1. AsSe2 (C2, #5): r²SCAN+D4 formation energy of a surface Se vacancy 0.73 eV
2. 1T-HfSe2: r²SCAN+rVV10 formation energy of a surface Se vacancy 4.06 eV
3. As4Se4 (P21/c, #14): r²SCAN+D4 formation energy of a surface Se vacancy 0.60 eV